First-principles data

hydroxylated monoclinic ZrO2(-111), with 4.5 bridging OH per nm², surface Zr atom (bonded to 6 O, and to N of the adsorbate; 1.5 Å below the adsorbate-free surface's top heavy atom) beside intact adsorbed NMe3, coverage 0.75 per nm² / HSE06 ΔSCF on r²SCAN+rVV10 geometries (remark: its lab check passed, but had no case like this; less sure for a transition metal in a compound) / core-level Zr 3d5/2 binding-energy shift (relative to the substrate's own line) -0.20 eV